First-principles data

Zr$_2$IrZn$_6$ (No. 164) was studied in r²SCAN, where its mean Bader atomic volume of zirconium equals 15.4 Å³, its mean Bader atomic volume of iridium equals 22.6 Å³ and its mean Bader atomic volume of zinc equals 14.8 Å³. Within r²SCAN, LaGaO$_3$ (No. 140) is found to have a 5d-projected electron count per La site in the occupied bands of 1.1, an occupied La 5d band centre relative to the VBM of -2.32 eV, a 4f-projected electron count per La site in the occupied bands of 0.2, an occupied La 4f band centre relative to the VBM of -1.51 eV, a 4s-projected electron count per Ga site in the occupied bands of 0.5 and an occupied Ga 4s band centre relative to the VBM of -5.90 eV. Within r²SCAN, GeSi$_2$S$_6$ (No. 15) is found to have a shear modulus μ of 20.3 GPa, a Young's modulus of 49.2 GPa, a Poisson ratio of 0.21, a ρ of 2.59 g cm⁻³, a bulk modulus of elasticity of 27.7 GPa and an elastic anisotropy (universal index) of 1.4. Within r²SCAN, LaPt$_2$GeSi (No. 129) is found to have a mean net atomic charge of La from Bader analysis of 1.65 e, a mean net atomic charge of Pt from Bader analysis of -1.33 e, a mean net atomic charge of Ge from Bader analysis of 0.23 e and a mean net atomic charge of Si from Bader analysis of 0.79 e. Sr$_2$Pt$_4$As$_3$ (No. 119) was studied in r²SCAN, where its ε$_2$^inter(0.5 eV) equals 24, its ε$_2$^inter(0.75 eV) equals 22, its ε$_2$^inter(1 eV) equals 25, its ε$_2$^inter(1.25 eV) equals 19, its ε$_2$^inter(1.5 eV) equals 16 and its ε$_2$^inter(2 eV) equals 15. RbLiAl$_2$Cl$_8$ (No. 148) was studied in r²SCAN+rVV10, where its 4p-projected electron count per Rb site in the occupied bands equals 6.0, its occupied Rb 4p band centre relative to the VBM equals -8.30 eV, its 3p-projected electron count per Al site in the occupied bands equals 1.5, its 3p-projected electron count per Cl site in the occupied bands equals 5.5 and its occupied Cl 3p band centre relative to the VBM equals -1.25 eV. HfTa$_2$B$_4$ (No. 71) was studied in r²SCAN, where its real relative permittivity (n² − k²) at 633 nm equals 2.6 and its imaginary part of the dielectric constant at a wavelength of 633 nm equals 21. Ra2AmMoO6 (Fmmm) was studied in HSE, where its computed band gap equals 1.15 eV. Au3Si (Pmmn) was studied in r²SCAN, where its ε$_2$^inter(0.5 eV) equals 56, its ε$_2$^inter(0.75 eV) equals 59, its ε$_2$^inter(1 eV) equals 59, its ε$_2$^inter(1.25 eV) equals 47, its ε$_2$^inter(1.5 eV) equals 37 and its ε$_2$^inter(2 eV) equals 20. Within r²SCAN+rVV10, CsAuCl$_4$ (No. 15) is found to have a mean net atomic charge of Cs from Bader analysis of 0.88 e, a mean net atomic charge of Au from Bader analysis of 0.84 e and a mean net atomic charge of Cl from Bader analysis of -0.43 e. Within r²SCAN, Ba2YF7 (C2/c) is found to have a V/N of 15.1 Å³/atom. Within r²SCAN, Ca$_3$Au$_4$Zn$_7$ (No. 12) is found to have a N_3d(E$_F$) of Ca in states/(eV·Ca atom) of 0.51, a N_5d(E$_F$) of Au in states/(eV·Au atom) of 0.054 and a N_3d(E$_F$) of Zn in states/(eV·Zn atom) of 0.006.